Calculated properties

According to rev-vdW-DF2, N2H4 adsorbed on Rh(211) precovered with 1.7 hfac per nm² (1.78 nm² cell, hfac: hexafluoroacetylacetonate) (remark: the layer rearranges into a higher form than its reference, and a lower one may exist; the layer has a lower arrangement that the search missed; the search may have missed a lower arrangement of the layer) has a Bader net charge Q_ads of 0.39 e, an adsorption-induced work function shift Δφ of -0.38 eV and a top harmonic vibrational frequency of the adsorbed species of 3403 cm^-1.
At the r2SCAN+rVV10 level, a loss peak (mostly the O-H stretch of weakly hydrogen-bonded OH bonded to Si; the lower in wavenumber of 2 such) in the infrared difference spectrum (after less before, reacting groups only, field normal to the surface, 20 cm-1 line width) of the step O-HfCl3* + O → O-HfOCl2* + Cl (earlier: HfCl4 binds at O-H and loses Cl as HCl) on α-cristobalite SiO2(101) with 4.9 single silanols per nm² (1.6 nm² cell) (remark: not checked against measurements; the product may have lower forms) shows an IR int. loss (normalized per cell, height-matched single line) of 9.7 km/mol.
According to r2SCAN, an O atom (bonded to 2 Ga and 1 Zn; 3.40 Å from the defect) at an O vacancy (charge 0; the missing O was bonded to 1 Ga and 2 Zn; nearest metals Zn at 1.5 Å, Ga at 1.7 Å, Zn at 1.9 Å, Ga at 3.2 Å and In at 3.6 Å) in a-In–Ga–Zn–O with cation ratio In:Ga:Zn = 1:4:1 (remark: not checked against measurements; a learned potential made the glass; includes a lasting rearrangement of the glass; with the core hole its sign may differ) has an initial-state ΔBE(O 1s) vs. the O mean in the defect-free film of 0.47 eV and a ΔE_B(O 1s, initial state) with respect to the same site in the defect-free cell of 0.22 eV.
At the r2SCAN level, a nearest-neighbor H_i–Y_Hf pair in monoclinic hafnium(IV) oxide (net spin moment: 1 μB for charge -1, 0 μB for charge -2, metastable defect configuration for charge -2) (remark: one charge is never the lowest (negative U); the pair isn't bound at some charges; one charge would lose its carrier to a band) shows a configuration-coordinate difference ΔQ between the q = -1 and q = -2 equilibrium geometries of 1.82 amu^½ Å and a peak atomic displacement for the -1/-2 charge-state pair of 0.12 Å.
According to r2SCAN, an O atom (bonded to 3 In; to 4 In without the defect; 3.74 Å from the defect) at interstitial H (charge +1; as a hydroxyl; nearest metals Ga at 2.4 Å, Zn at 2.5 Å, Ga at 2.7 Å, Zn at 2.8 Å and In at 2.9 Å) in amorphous In-Ga-Zn oxide (In:Ga:Zn = 1:1:2) (remark: not checked against measurements; a learned potential made the glass; without the cell's charged background, about 0.2 eV higher per unit of positive charge; with the core hole its sign may differ) has an initial-state ΔBE(O 1s) vs. the O mean in the defect-free film of -0.44 eV and a ΔE_B(O 1s, initial state) with respect to the same site in the defect-free cell of 0.28 eV.
At the LAK on r2SCAN geometries level, an H atom (of a hydroxyl; nearest O at 1.005 and 1.56 Å; its O has Zn at 1.91 Å (which has 5 O), In at 2.10 Å (5 O)) at interstitial H (charge -1; as a hydroxyl; nearest metals Zn at 2.3 Å, Zn at 2.6 Å, In at 2.7 Å, In at 2.7 Å and In at 3.0 Å) in a-In-Zn-O (cation ratio In:Zn = 5:1) (remark: such values missed their lab check, which had only other elements; a learned potential made the glass; it may ionize in a larger cell; metals trap two of the electrons, and in HSE06 such forms are almost never as stable as charge +1; includes a lasting rearrangement of the glass) shows a ²H NMR quadrupolar coupling parameter C_Q of 0.171 MHz and a η_Q of 0.12.
At the r2SCAN on HSE06 geometries level, Cr_Hf in hafnium zirconate (Pc) (polar orthorhombic phase, Hf and Zr in alternate (001) planes, charge -1, spin 3/2, about C1 symmetry, nucleus: O with 1 Cr at 1.94 Å and 2 Zr at 2.02 to 2.17 Å, 1.94 Å from the atom with the most spin) shows an electric quadrupole interaction constant eQV_zz/h of O-17 of -2.69 MHz and a site spin magnetisation (Voronoi-cell integration) of 0.022 electrons.
At the PBEsol on HSE06 geometries level, Au on Si's site next to interstitial vanadium (V, which isn't a vacancy) in diamond cubic Si (Fd-3m) (charge 0, spin 1, about C3v symmetry, nucleus: Si with 3 Si at 2.32 to 2.33 Å and 1 Au at 2.34 Å, 4.92 Å from the atom with the most spin) (remark: the isotropic part lacks core polarization) shows a ²⁹Si isotropic hyperfine coupling constant of 5.21 MHz and an anisotropic HF interaction constant b for ²⁹Si (defined by A∥ = a + 2b) of 2.49 MHz.
According to r2SCAN+rVV10, the ligand transfer F* + HBr → Br* + HF, which hands Br to a top Si atom (originally bonded to 3 N and 1 F) on β-Si3N4(0001) with 6.0 F and 6.0 NH per nm² (1.50 nm² cell) has a Br-Si distance of the newly formed bond in the product of 2.25 Å.
At the DD-PBE0 on HSE06 geometries level, Ni_Al in wurtzite aluminium nitride (charge 0, spin 3/2, about C3v symmetry, nucleus: Al with 4 N at 1.88 to 1.90 Å, 3.11 Å from the atom with the most spin, mean of 6 alike) shows a ²⁷Al nuclear quadrupole coupling constant (NQCC) of 1.44 MHz and a site spin magnetisation (Voronoi-cell integration) of 0.007 electrons.
According to r2SCAN on r2SCAN+rVV10 geometries, one Kr atom in amorphous InGaZnO4 (at one cell's bottleneck, in a ring of 3 Ga, 2 In, 1 Zn and 6 O atoms, centred 0.95 Å from the nearest atom of the undisturbed glass, closest contact Kr to Zn 2.45 Å) (remark: not checked against measurements; a learned potential made the glass; bonds of the glass change; one of the path's saddles is unconfirmed, so the barrier may be too low; a lower path may be missing) has a permeation barrier (highest point on the lowest-barrier path through the glass, relative to the free gas) of 4.65 eV.
According to HSE06, Na_Ga in β-gallium sesquioxide (Ga site, CN = 6 (O), d_avg = 2.00 Å, M = 2 μB (q = +2), 1 μB (q = +1)) (remark: such energies were too low in their lab check) has a vertical photoluminescence energy for electron capture at charge +2 of 2.48 eV.